Formula  Space group  System  Method  Remark  Result
Nb4GaC2Sb  P-6m2, No. 187  at a pressure of 3 GPa  PET-OMat-S (machine-learned potential)  -  volume 15.2 Å³ per atom
Ta3W13  Amm2, No. 38  at a pressure of 7.5 GPa  PBEsol  -  volume 15.6 Å³ per atom
SnZrVTe6  Cm, No. 8  -  rVV10  -  volume 30.7 Å³ per atom
IrTaO4  P2/c, No. 13  -  SevenNet-l3i5 (machine-learned potential)  -  volume 11.4 Å³ per atom
Ir4Cu  I4/m, No. 87  -  MACE-MPA-0 (machine-learned potential)  -  formation energy 0.09 eV per atom
ordered Ge0.5Si0.5O2  I41md, No. 109  +3% biaxial strain in (001), no Poisson relaxation  HSE06  -  computed smallest direct gap 4.647 eV
SeBr3  Cm, No. 8  -  HSE06+D3  doubtful  mean electron effective mass 1.72 electron masses
FeIn2SnO6  R-3  no spin  PBEsol  -  lattice constant a 5.491 Å; lattice constant c 13.08 Å; density 7.297 g/cm³; mean distance to the nearest neighbour 1.998 Å
Sr2Au6Ge  Fm-3m, No. 225  -  MS1  -  formation energy -0.53 eV per atom
Cr3Ge  Fm-3m, No. 225  +1% biaxial strain in (111), no Poisson relaxation  LDA  -  net magnetic moment 0.00 μB per atom
SnTe2 (tin ditelluride)  P-6m2, No. 187  -  PBEsol  doubtful: it includes the strain energy of another functional's geometry  formation energy -0.05 eV per atom
Hg3Zn3Se4Te2  Cm, No. 8  -  SG4  -  volume 27.4 Å³ per atom